Calculated properties

formula, symmetry, measured, method, formation enthalpy [eV/atom]
Y3Rh2Ga, P4/mmm, -, DFT-r2SCAN, -0.80
triclinic Pd₁₃S₂, P1̄, -, DFT-r2SCAN, -0.10
K2LiIrH6, P-3m1, -, DFT-r2SCAN, -0.53
monoclinic RaSr₅O₆, C2/m, -, DFT-r2SCAN, -2.87
tetragonal Ru₂TaGe, I4/mmm, -, DFT-r2SCAN, -0.40
Bi2CuS4, Pnma, -, r²SCAN+rVV10, -0.28
tetragonal Co₂RhIr, P4mm, -, DFT-r2SCAN, 0.05
Ca2PtCu4Ge3, P-4m2, -, DFT-r2SCAN, -0.40
ilmenite-type sodium niobate, R3̄, NaNbO3 (Pbcm): formation enthalpy = -1315.9 kJ/mol (298 K), DFT-r2SCAN, -2.74
hexagonal KCoI₃, P6₃/mmc, -, r²SCAN+U+rVV10, -0.78
tetragonal HfTa₂Fe₃, P4/mmm, -, DFT-r2SCAN, -0.08
Zr4Mn4Si7, I4/mmm, -, DFT-r2SCAN, -0.69
orthorhombic Sr₂MgRhO₅, Cmc2₁, -, DFT-r2SCAN, -2.28
trigonal CaMg₅P₄, P3̄m1, -, DFT-r2SCAN, -0.96
tetragonal Zr₅GeSb₂, I4/mcm, -, DFT-r2SCAN, -0.84
orthorhombic PbSn₃Po₄, Cmmm, -, r²SCAN+rVV10, -0.19
tetragonal Ca₂Ir₃PtGa₄, P4̄m2, -, DFT-r2SCAN, -0.74
trigonal K₃NaZn₂F₈, P3̄m1, -, DFT-r2SCAN, -2.79
trigonal OsTc₂O₈, P3̄m1, -, r²SCAN+rVV10, -1.31
Li2Co(CO3)2, P21/c, -, r²SCAN+U, -1.78
tetragonal Y₂Ni₄ZnSi₃, P4̄m2, -, DFT-r2SCAN, -0.76
tetragonal CaPd₂GeSi, I4mm, -, DFT-r2SCAN, -0.77
monoclinic La₃Pd₃Ag, C2/m, -, DFT-r2SCAN, -0.71
orthorhombic CsLi₂Cd₂F₇, Imm2, -, DFT-r2SCAN, -2.74
orthorhombic La₂Ni₂Zn, Immm, -, DFT-r2SCAN, -0.32
tetragonal Zr₂CoNi₃Si₄, P4̄m2, -, DFT-r2SCAN, -0.81
monoclinic Ca₂CuWO₆, P2₁/c, -, DFT-r2SCAN, -2.50
monoclinic LiCaBrCl₂, P2₁/m, -, r²SCAN+rVV10, -2.33
SrCu2GaF8, P-1, -, DFT-r2SCAN, -2.63
orthorhombic silver orthovanadate, Pmn2₁, -, DFT-r2SCAN, -1.24
tetragonal Ca₂Ni₄Ge₃As, P4mm, -, DFT-r2SCAN, -0.61
monoclinic La₄GeSb, P2₁/m, -, DFT-r2SCAN, -0.86